{"formula": "B2OS2", "sg": "#63", "xc": "r2SCAN+rVV10", "magnetic moment [μB per atom]": 0.00}
{"formula": "CrB-type HfAl", "sg": "Cmcm", "xc": "GGA-PBEsol", "phonon-limited resistivity at 300 K [μΩ cm]": 28.2}
{"formula": "LaIr2B2C", "sg": "#139", "xc": "GGA-PBE", "lowest optical vibration at Γ [cm⁻¹]": 98, "highest vibration at Γ, without the longitudinal shift [cm⁻¹]": 1185}
{"formula": "K3BaMgSn", "sg": "#156", "xc": "r²SCAN", "formation energy [eV per atom]": -0.28}
{"formula": "Ca5Pd2", "sg": "#15", "xc": "r²SCAN", "density [g/cm³]": 3.26, "energy above competing phases [meV/atom]": -5, "cohesive energy [eV/atom]": 3.14, "states at Fermi level [per eV per atom]": 0.57}
{"formula": "fluorite-type YH2", "xc": "r²SCAN", "phonon-limited resistivity at 300 K [μΩ cm]": 16.0}
{"formula": "Ho2AlGe2", "sg": "P4/mbm", "xc": "PBEsol, Reuss's bound at 300 K", "Reuss bulk modulus at 300 K by PBEsol [GPa]": 81.4}
{"formula": "YAu7", "sg": "#225", "case": "no spin", "xc": "r²SCAN", "volume [Å³ per atom]": 18.7}
{"formula": "ZrHg5Cd3", "sg": "#107", "xc": "r2SCAN+rVV10", "volume [Å³ per atom]": 21.6}
{"formula": "Cs2Au2Cl5", "sg": "#65", "xc": "rev-vdW-DF2", "volume [Å³ per atom]": 32.5}
{"formula": "Ca7Mg5Te4O24", "sg": "#146", "xc": "an optimally tuned hybrid (PBE-based)", "tuned share of exact exchange at short range [%]": 28.4, "spread of the Wannier function that it's tuned on [Å²]": 1.42}
{"formula": "Ba2PbZrO6", "sg": "#127", "xc": "r²SCAN", "volume [Å³ per atom]": 15.2}
{"formula": "Pb6Sn(CO3)7", "sg": "#146", "xc": "r2SCAN, static, by perturbation theory", "powder's static d [pm/V]": 5.70, "static d for like polarisations in the best direction [pm/V]": 8.53}
{"formula": "Zr7Sn", "sg": "#187", "xc": "a learned potential, Reuss's bound at 300 K, on a structure that the potential relaxed and DFT didn't", "Reuss bulk modulus at 300 K by a learned potential [GPa]": 100.9}
{"formula": "LiSrSb", "sg": "Pnma", "xc": "optB86b-vdW", "magnetic moment [μB per atom]": 0.00}
{"formula": "FeZrS", "sg": "F-43m", "xc": "HSE", "computed band gap [eV]": 1.31}
{"formula": "SrCd4", "sg": "#139", "xc": "r²SCAN", "width of the hyperbolic range of photon energy [eV]": 0.00, "chroma C*": 19, "lightness L*": 86, "redness a*": 3, "yellowness b*": 19, "least plasma energy over polarisations [eV]": 6.06}
{"formula": "Hg2SeS", "sg": "#160", "xc": "HSE06+D3", "volume [Å³ per atom]": 26.5}
{"formula": "Pt4SnB2", "sg": "#140", "xc": "r²SCAN", "formation energy [eV per atom]": -0.21}
{"formula": "Na2W4O13", "sg": "#5", "xc": "r²SCAN", "static dielectric constant": 16.9, "observed": "Na2W4O13 (P-1): static permittivity 11.2 (ceramic, microwave frequency)"}
{"formula": "cubic perovskite CsCaF3", "sg": "#221", "xc": "HSE", "computed least direct gap [eV]": 9.12, "density [g/cm³]": 4.06, "energy above competing phases [meV/atom]": -10}
{"formula": "KBr2Cl", "sg": "P4/mmm", "xc": "r2SCAN+rVV10", "magnetic moment [μB per atom]": 0.00}
{"formula": "Lu2InH2", "sg": "#139", "xc": "r²SCAN", "phonon-limited resistivity at 300 K along the best direction in r2SCAN [μΩ cm]": 16.86, "ratio of the highest to the lowest resistivity by direction in r2SCAN": 2.14, "phonon-limited resistivity at 77 K by Ziman's formula in r2SCAN [μΩ cm]": 4.21, "rise of the phonon-limited resistivity with temperature at 300 K in r2SCAN [% per K]": 0.369, "Drude lifetime of the electrons at 300 K [fs]": 12.7, "plasma energy in r2SCAN [eV]": 4.33}
{"formula": "CaIrIn5", "sg": "#123", "xc": "anisotropic Eliashberg theory in PBEsol", "superconducting temperature by anisotropic Eliashberg theory [K]": 0.0}